Calculated properties

DFT-PBEsol gives AlMn$_2$ (space group I4/mcm) (remark: not the ground state; doubtful) an energy of formation of 0.18 eV per atom.